Simulation summary

Q: What does r²SCAN give for lead incorporated on the aluminum sublattice in cubic Rh-Cu-Al compound RhCuAl2 in Fm-3m (1 of 16 replaced)?
A: The density of states within about 0.4 eV of the Fermi energy is 0.356 states/eV per atom.

Task: estimate the r2SCAN+rVV10 result for lead incorporated on the aluminum sublattice in rhombohedral Ti-Nb-Ru-Al compound TiNb2Ru4Al in R-3m (1 of 4 replaced).
Answer: density of states within about 0.4 eV of the Fermi energy 0.678 states/eV per atom

Q: What does r²SCAN give for neutral aluminum on the niobium site (site 4 of 5) in orthorhombic Ti-Nb-Al compound TiNb12Al3 in Pmmm (32-atom simulation cell)?
A: The density of states within about 0.4 eV of the Fermi energy is 0.970 states/eV per atom.

Task: estimate the optB88-vdW result for orthorhombic scandium iridium oxide (Sc3IrO) in Cmcm.
Answer: density of states within about 0.4 eV of the Fermi energy 0.773 states/eV per atom

Q: What does PBEsol give for monoclinic strontium ruthenium copper oxide (SrRuCuO5) in C2/c?
A: The density of states within about 0.4 eV of the Fermi energy is 0.657 states/eV per atom.

Task: estimate the r2SCAN+SOC result for Cl substituting for S in HfZrCS in P63mc (1 in 8).
Answer: density of states within about 0.4 eV of the Fermi energy 0.247 states/eV per atom

Task: estimate the r2SCAN+rVV10 result for iron incorporated on the platinum sublattice (13-fold site) in orthorhombic platinum palladium germanide (Pt2PdGe) in Fmmm (1 of 16 replaced).
Answer: density of states within about 0.4 eV of the Fermi energy 0.358 states/eV per atom, near-E_F spin polarization -16.42 %, net spin magnetisation per cell 3.004 μ_B and maximum site-projected spin moment 3.129 μ_B

Task: estimate the HSE06 result for a neutral C vacancy in Hf2CSb in P63/mmc (32-atom cell).
Answer: density of states within about 0.4 eV of the Fermi energy 0.391 states/eV per atom